Calculated properties

formula; symmetry; functional; remark; result
V3CaO5; Cmcm, orthorhombic; DFT (r2SCAN); -; "elongation ratio of the Wulff shape 1.22; ECS flatness 1.05; Wulff area ratio A_{hkl}/A_total for the dominant form 35 %; mean specific surface energy of the Wulff polyhedron 1.32 J/m^2; E_f of a 5 nm nanoparticle -2.617 eV/atom; particle sphericity from the Wulff construction 0.896"
TlSc3B; Pm-3m, cubic; r²SCAN+rVV10; -; "elongation ratio of the Wulff shape 1; ECS flatness 1; Wulff area ratio A_{hkl}/A_total for the dominant form 65 %; mean specific surface energy of the Wulff polyhedron 1.508 J/m^2; E_f of a 5 nm nanoparticle -0.197 eV/atom; particle sphericity from the Wulff construction 0.91"
Ti8CO4; P-4m2; r²SCAN+rVV10; -; "elongation ratio of the Wulff shape 1.03; ECS flatness 1; Wulff area ratio A_{hkl}/A_total for the dominant form 56.1 %; mean specific surface energy of the Wulff polyhedron 1.86 J/m^2; E_f of a 5 nm nanoparticle -1.742 eV/atom; particle sphericity from the Wulff construction 0.86"
RhSrGe3; I4mm, tetragonal; DFT (r2SCAN); -; "elongation ratio of the Wulff shape 1.12; ECS flatness 1; Wulff area ratio A_{hkl}/A_total for the dominant form 37.7 %; mean specific surface energy of the Wulff polyhedron 0.96 J/m^2; E_f of a 5 nm nanoparticle -0.451 eV/atom; particle sphericity from the Wulff construction 0.95"
Ni9CuO10; P-1, triclinic; DFT (r2SCAN); -; "elongation ratio of the Wulff shape 1.02; ECS flatness 1.04; Wulff area ratio A_{hkl}/A_total for the dominant form 34.5 %; mean specific surface energy of the Wulff polyhedron 1.04 J/m^2; E_f of a 5 nm nanoparticle -1.017 eV/atom; particle sphericity from the Wulff construction 0.81"
Nb3K2Se6; Amm2, orthorhombic; r²SCAN+rVV10; with most of the surface rearranged; "elongation ratio of the Wulff shape 1.08; ECS flatness 1.73; Wulff area ratio A_{hkl}/A_total for the dominant form 34 %; mean specific surface energy of the Wulff polyhedron 0.69 J/m^2; E_f of a 5 nm nanoparticle -1.072 eV/atom; particle sphericity from the Wulff construction 0.89"
Ca2Ni6P3; P-62m; DFT (r2SCAN); -; "elongation ratio of the Wulff shape 1.7; ECS flatness 1; Wulff area ratio A_{hkl}/A_total for the dominant form 60 %; mean specific surface energy of the Wulff polyhedron 1.12 J/m^2; E_f of a 5 nm nanoparticle -0.568 eV/atom; particle sphericity from the Wulff construction 0.91"
Cs2SiSe4; C2/m; r²SCAN+rVV10; -; "elongation ratio of the Wulff shape 1.34; ECS flatness 1.1; Wulff area ratio A_{hkl}/A_total for the dominant form 32 %; mean specific surface energy of the Wulff polyhedron 0.23 J/m^2; E_f of a 5 nm nanoparticle -0.980 eV/atom; particle sphericity from the Wulff construction 0.891"
La4Sb2O; I4/mmm; r²SCAN+rVV10; -; "elongation ratio of the Wulff shape 1; ECS flatness 1.24; mean specific surface energy of the Wulff polyhedron 0.81 J/m^2; E_f of a 5 nm nanoparticle -1.555 eV/atom; particle sphericity from the Wulff construction 0.92; contribution of {001} to the surface area of the equilibrium crystal shape (ECS) 29.7 %"
Sc5As3; Pnma; r²SCAN+rVV10; -; "elongation ratio of the Wulff shape 1.03; ECS flatness 1.06; Wulff area ratio A_{hkl}/A_total for the dominant form 24 %; mean specific surface energy of the Wulff polyhedron 1.424 J/m^2; E_f of a 5 nm nanoparticle -1.051 eV/atom; particle sphericity from the Wulff construction 0.96"
ZnAuMg; Cmcm, orthorhombic; r²SCAN+rVV10; -; "elongation ratio of the Wulff shape 1; ECS flatness 1.234; Wulff area ratio A_{hkl}/A_total for the dominant form 37 %; mean specific surface energy of the Wulff polyhedron 1.15 J/m^2; E_f of a 5 nm nanoparticle -0.241 eV/atom; particle sphericity from the Wulff construction 0.94"
Nb3B2; P4/mbm, tetragonal; r²SCAN+rVV10; -; "elongation ratio of the Wulff shape 1; ECS flatness 1.04; Wulff area ratio A_{hkl}/A_total for the dominant form 34.4 %; mean specific surface energy of the Wulff polyhedron 3.45 J/m^2; E_f of a 5 nm nanoparticle -0.389 eV/atom; particle sphericity from the Wulff construction 0.97"
Hf5N2; C2/c, monoclinic; DFT (r2SCAN); -; "elongation ratio of the Wulff shape 1.1; ECS flatness 1.024; Wulff area ratio A_{hkl}/A_total for the dominant form 27 %; mean specific surface energy of the Wulff polyhedron 2.13 J/m^2; E_f of a 5 nm nanoparticle -0.880 eV/atom; particle sphericity from the Wulff construction 0.94"
MnCo5Ga4; P4/mmm; DFT (r2SCAN); -; "elongation ratio of the Wulff shape 1.01; ECS flatness 1; mean specific surface energy of the Wulff polyhedron 1.79 J/m^2; E_f of a 5 nm nanoparticle -0.023 eV/atom"
Zr9Mo4Fe; P63/mmc; DFT (r2SCAN); -; "elongation ratio of the Wulff shape 1.02; ECS flatness 1; Wulff area ratio A_{hkl}/A_total for the dominant form 30 %; mean specific surface energy of the Wulff polyhedron 2.01 J/m^2; E_f of a 5 nm nanoparticle 0.273 eV/atom; particle sphericity from the Wulff construction 0.97"
Ni15Mn4Zr; P4/mmm, tetragonal; DFT (r2SCAN); -; "elongation ratio of the Wulff shape 1; ECS flatness 1.06; mean specific surface energy of the Wulff polyhedron 2.25 J/m^2; E_f of a 5 nm nanoparticle -0.023 eV/atom; particle sphericity from the Wulff construction 0.95"
TcTa; Pm-3m, cubic; DFT (r2SCAN); -; "elongation ratio of the Wulff shape 1; ECS flatness 1; Wulff area ratio A_{hkl}/A_total for the dominant form 46.1 %; mean specific surface energy of the Wulff polyhedron 3.33 J/m^2; E_f of a 5 nm nanoparticle -0.170 eV/atom; particle sphericity from the Wulff construction 0.97"
Sc5AsSe4; Immm, orthorhombic; DFT (r2SCAN); -; "elongation ratio of the Wulff shape 1.01; ECS flatness 1; mean specific surface energy of the Wulff polyhedron 0.536 J/m^2; E_f of a 5 nm nanoparticle -1.687 eV/atom; particle sphericity from the Wulff construction 0.81"
Y2Mo2C3; C2/m; DFT (r2SCAN); -; "elongation ratio of the Wulff shape 1.2; ECS flatness 1; Wulff area ratio A_{hkl}/A_total for the dominant form 54 %; mean specific surface energy of the Wulff polyhedron 1.79 J/m^2; E_f of a 5 nm nanoparticle -0.218 eV/atom; particle sphericity from the Wulff construction 0.87"
ZnTi6N4; Cmcm; r²SCAN+rVV10; -; "elongation ratio of the Wulff shape 1.1; ECS flatness 1.059; Wulff area ratio A_{hkl}/A_total for the dominant form 50 %; mean specific surface energy of the Wulff polyhedron 2.21 J/m^2; E_f of a 5 nm nanoparticle -1.376 eV/atom; particle sphericity from the Wulff construction 0.87"
TiZrN2; R-3m, rhombohedral; DFT (r2SCAN); -; "elongation ratio of the Wulff shape 1; ECS flatness 1.005; Wulff area ratio A_{hkl}/A_total for the dominant form 100 %; mean specific surface energy of the Wulff polyhedron 1.50 J/m^2; E_f of a 5 nm nanoparticle -1.738 eV/atom; particle sphericity from the Wulff construction 0.81"
AlZn2AgTe4; I-42m, tetragonal; r²SCAN+rVV10; -; "elongation ratio of the Wulff shape 1; ECS flatness 1.03; Wulff area ratio A_{hkl}/A_total for the dominant form 52 %; mean specific surface energy of the Wulff polyhedron 0.46 J/m^2; E_f of a 5 nm nanoparticle -0.354 eV/atom; particle sphericity from the Wulff construction 0.93"
GaMn3V2; Cmmm, orthorhombic; DFT (r2SCAN); -; "elongation ratio of the Wulff shape 1.07; ECS flatness 1.016; mean specific surface energy of the Wulff polyhedron 1.89 J/m^2; E_f of a 5 nm nanoparticle -0.075 eV/atom; particle sphericity from the Wulff construction 0.94"
Eu2Te5; Cmcm, orthorhombic; r²SCAN+rVV10; -; "elongation ratio of the Wulff shape 1.01; ECS flatness 2.79; Wulff area ratio A_{hkl}/A_total for the dominant form 56 %; mean specific surface energy of the Wulff polyhedron 0.34 J/m^2; E_f of a 5 nm nanoparticle -1.027 eV/atom; particle sphericity from the Wulff construction 0.77"
VTa2B4; Immm, orthorhombic; DFT (r2SCAN); -; "elongation ratio of the Wulff shape 1.02; ECS flatness 1.05; Wulff area ratio A_{hkl}/A_total for the dominant form 47 %; mean specific surface energy of the Wulff polyhedron 2.999 J/m^2; E_f of a 5 nm nanoparticle -0.559 eV/atom; particle sphericity from the Wulff construction 0.93"
perovskite-type Rh3YB; Pm-3m, cubic; DFT (r2SCAN); -; "elongation ratio of the Wulff shape 1; ECS flatness 1; Wulff area ratio A_{hkl}/A_total for the dominant form 41 %; mean specific surface energy of the Wulff polyhedron 2.224 J/m^2; E_f of a 5 nm nanoparticle -0.576 eV/atom; particle sphericity from the Wulff construction 0.96"
CuPSe; Pnma, orthorhombic; DFT (r2SCAN); -; "elongation ratio of the Wulff shape 1.01; ECS flatness 1.197; Wulff area ratio A_{hkl}/A_total for the dominant form 46 %; mean specific surface energy of the Wulff polyhedron 0.39 J/m^2; E_f of a 5 nm nanoparticle -0.121 eV/atom; particle sphericity from the Wulff construction 0.88"
SnAs2; Pa-3, cubic; r²SCAN+rVV10; -; "elongation ratio of the Wulff shape 1; ECS flatness 1; Wulff area ratio A_{hkl}/A_total for the dominant form 54 %; mean specific surface energy of the Wulff polyhedron 0.509 J/m^2; E_f of a 5 nm nanoparticle 0.049 eV/atom; particle sphericity from the Wulff construction 0.93"
BeW2B; Amm2, orthorhombic; DFT (r2SCAN); -; "elongation ratio of the Wulff shape 1.01; ECS flatness 1.02; Wulff area ratio A_{hkl}/A_total for the dominant form 48 %; mean specific surface energy of the Wulff polyhedron 3.327 J/m^2; E_f of a 5 nm nanoparticle -0.092 eV/atom; particle sphericity from the Wulff construction 0.94"
Ta2TiSe4; C2/m, monoclinic; DFT (r2SCAN); -; "elongation ratio of the Wulff shape 1.02; ECS flatness 2.13; Wulff area ratio A_{hkl}/A_total for the dominant form 52.8 %; mean specific surface energy of the Wulff polyhedron 0.55 J/m^2; E_f of a 5 nm nanoparticle -0.922 eV/atom; particle sphericity from the Wulff construction 0.78"
La4SI5; C2/m, monoclinic; r²SCAN+rVV10; -; "elongation ratio of the Wulff shape 1.86; ECS flatness 1.25; Wulff area ratio A_{hkl}/A_total for the dominant form 42 %; mean specific surface energy of the Wulff polyhedron 0.34 J/m^2; E_f of a 5 nm nanoparticle -1.659 eV/atom; particle sphericity from the Wulff construction 0.81"
orthorhombic Mo3Y2O12; Pbcn, orthorhombic; DFT (r2SCAN); with most of the surface rearranged; "elongation ratio of the Wulff shape 1.06; ECS flatness 1.287; Wulff area ratio A_{hkl}/A_total for the dominant form 40 %; mean specific surface energy of the Wulff polyhedron 0.49 J/m^2; E_f of a 5 nm nanoparticle -2.634 eV/atom"